Calculated properties

intermetallic HfPd9Ag2 in P4/mmm
functional: r²SCAN
electrons per atom (filled shells, Hf 5d): 2.7
band centre from the Fermi level (filled shells, Hf 5d): -3.24 eV
electrons per atom (filled shells, Pd 4d): 9.3
band centre from the Fermi level (filled shells, Pd 4d): -2.52 eV
electrons per atom (filled shells, Ag 4d): 9.8
band centre from the Fermi level (filled shells, Ag 4d): -4.32 eV

KLiTiI6 (potassium lithium titanium iodide) in P312
functional: r2SCAN+rVV10
formation energy: -1.1 eV per atom

SeS2 in C2
functional: r2SCAN+rVV10 shifted to the HSE06 gap
refractive index at long wavelengths: 2.45
electronic permittivity: 5.99
refractive index at 589 nm: 2.75
birefringence at long wavelengths: 0.807
birefringence at 589 nm: 1.109
onset of direct absorption at 1 per μm: 2.31 eV

YGa2Sb (yttrium gallium antimonide) in P4/mmm
functional: r²SCAN
volume: 22 Å³ per atom

ordered SnTe0.5S0.5 in Pmc2_1
functional: r2SCAN+rVV10
electron density of states mass: 0.27 m_e
effective density of conduction states at 300 K: 3.5e+18 per cm³
distance to the next conduction band: 0.29 eV
hole mass: 0.22 m_e
hole density of states mass: 0.27 m_e
effective density of valence states at 300 K: 3.6e+18 per cm³

KCdSb (potassium cadmium antimonide) in P4/nmm
functional: r2SCAN+rVV10
mean Bader charge (K): 0.76 e
mean Bader charge (Cd): 0.29 e
mean Bader charge (Sb): -1.05 e

Sr2CmO4 in Pbam
functional: r2SCAN shifted to the HSE06 gap
refractive index at 589 nm (along a): 2.17
refractive index at 589 nm (along b): 2.62
refractive index at 589 nm (along c): 2.28

intermetallic Zr3IrCu2 in Cmmm
functional: r²SCAN
electrons per atom (filled shells, Zr 4d): 3.1
band centre from the Fermi level (filled shells, Zr 4d): -2.38 eV
electrons per atom (filled shells, Ir 5d): 7.9
band centre from the Fermi level (filled shells, Ir 5d): -3.45 eV
electrons per atom (filled shells, Cu 3d): 9.7
band centre from the Fermi level (filled shells, Cu 3d): -3.27 eV

Ba2AuGaN (barium gold gallium nitride) in P2_1/m
functional: r2SCAN+rVV10
mean Bader basin volume (Ba): 28.2 Å³
mean Bader basin volume (Au): 36.9 Å³
mean Bader basin volume (Ga): 19.1 Å³
mean Bader basin volume (N): 18.8 Å³

intermetallic ScFeRu in Imma
functional: r²SCAN
states at the Fermi level per eV per atom of its element (Sc 3d): 0.37
states at the Fermi level per eV per atom of its element (Fe 3d): 0.53
states at the Fermi level per eV per atom of its element (Ru 4d): 0.77

Gd2AlGe2 (gadolinium aluminum germanide) in C2/c
functional: r²SCAN
formation energy: -0.8 eV per atom

intermetallic NbW3Be8 in P3m1
functional: r²SCAN
states at the Fermi level per eV per atom of its element (Nb 4d): 0.50
states at the Fermi level per eV per atom of its element (W 5d): 0.42